First-principles data

RPA@r2SCAN predicts that Mg2TeSe in P4/mmm, tetragonal (superlattice period 1 + 1) has a formation energy of -1.2 eV per atom. DFT (LDA) predicts that Hg2SnSiAs4 in I-4, tetragonal (remark: doubtful: it includes the strain energy of another functional's geometry) has a formation energy of 0.0 eV per atom. In experiments on Cs2ZnCl4 (Pnma), the formation enthalpy is -1340.5 kJ/mol (298.2 K, solution calorimetry). PBEsol+D3 predicts that Cs2ZnCl4 in I4/mmm has a formation energy of -2.0 eV per atom. PET-OMat-S (machine-learned potential) predicts that Ba2SrCaAg in P4/mmm has a formation energy of -0.1 eV per atom. r2SCAN+D3(BJ) predicts that HfSe5 in Cmcm, orthorhombic has a formation energy of -0.8 eV per atom. PET-OMAD-S (machine-learned potential) predicts that Li2Be2PBi in P4mm, tetragonal has a formation energy of -0.3 eV per atom. r2SCAN+D3(BJ) predicts that CaCdH2O2F2 in Pm, monoclinic has a formation energy of -2.3 eV per atom. DFT (LDA) predicts that HfTe2 (hafnium(IV) telluride) in P6_3mc, hexagonal has a formation energy of -0.8 eV per atom. TPSS gives Ti2CAs in P6_3/mmc, hexagonal a formation energy of -1.0 eV per atom. DFT (PBEsol) predicts that CaYSn2 in Amm2, orthorhombic has a formation energy of -0.7 eV per atom. DFT (r2SCAN) predicts that Zn2Ni3Si in R-3m, rhombohedral has a formation energy of -0.3 eV per atom. hybrid DFT (HSE06) predicts that Lu2SiSe in R-3m (remark: doubtful: it includes the strain energy of another functional's geometry) has a formation energy of -1.4 eV per atom. DFT (LDA) gives SrGaP in P4/nmm (remark: doubtful: it includes the strain energy of another functional's geometry) a formation energy of -0.7 eV per atom. DFT (PBEsol) predicts that NbWSbP in Imm2 has a formation energy of -0.3 eV per atom. SG4 gives Zr6RhSn in Pm-3 a formation energy of -0.4 eV per atom. r2SCAN+D3(BJ)-ATM gives NaZnSO4F in C2/c, monoclinic a formation energy of -2.0 eV per atom.